At the r2SCAN+rVV10 on rescaled rev-vdW-DF2 geometries level, diffusion of H toward the bulk at the stepped Mo(321) surface (starting at the energetically preferred surface site and ending at the preferred site in the first 2.15 Å below the surface, 1.8 H atoms/nm²) shows an overall barrier height excluding zero-point energy of 1.53 eV. At the RPBE//r2SCAN+rVV10 level, the etch step (*Si)3SiH + F(g) → (*Si)3Si• + HF(g) (F• taking H) on Si(111) surface with each topmost Si atom bonded to one H atom (1.15 nm² surface cell) (remark: r2SCAN+rVV10 missed its lab check on barriers; a lower path may exist; no saddle was found; semilocal DFT tends to lower or remove radicals' barriers) shows an effective barrier (largest energy rise from an earlier to a later state along the pathway, including desorption) of 0.03 eV.